Simulation summary

Al(iPr-amd)Cl2/NiAl(100) (Al-terminated), iPr-amd: N,N'-diisopropylacetamidinate | rev-vdW-DF2 | maximum C-N bond length within the adsorbate: 1.55 angstrom | maximum Al-Cl bond length within the adsorbate: 2.37 angstrom